First-principles data

double perovskite WCa₃O₆, (010) slab, terminated by O over O and CaO by r2SCAN → theoretical gap at face 3.09 eV
KBi2CuS4 (space group Cmc21), S vacancy, site 4a at 0 0.43 0.01 by HSE06 (remark: further charges may be stable) → transition level above valence band (+2/0) 1.07 eV, transition level below conduction band (+2/0) 0.43 eV